Computed values

When interstitial H next to interstitial H in monoclinic HfO2 [P21/c] (charge -1, spin 1/2, about Ci symmetry, nucleus: O with 4 Hf at 2.10 to 2.26 Å and 1 H at 2.37 Å, 2.37 Å from the atom with the most spin, mean of 2 alike) is calculated with DFT-HSE06 (remark: this charge is never the stable one), the isotropic hyperfine parameter a for ¹⁷O is -12.4 MHz, the anisotropic ¹⁷O hyperfine coupling constant b (A∥ = a + 2b) is -3.51 MHz, the ¹⁷O quadrupole coupling constant is -0.92 MHz, the η_Q is 0.33, the net unpaired spin inside the atomic Voronoi polyhedron is 0.027 electrons and the s-projected spin magnetization within the atom's PAW sphere is 0.001 electrons.